compound; space group; system; functional; remark; κL at 200 K [W m⁻¹ K⁻¹]; κL at 400 K [W m⁻¹ K⁻¹]; κL at 600 K [W m⁻¹ K⁻¹]
4H-silicon carbide; #186; Au_Si, 4H, Si(h) site, neutral charge state, 3 unpaired electrons, defect concentration 1×10²⁰ cm⁻³, directionally averaged; r2SCAN + T-matrix and Boltzmann transport; "this method missed its lab check; leaves out scattering by the defect's spin or reorientation"; 179; 113; 84.2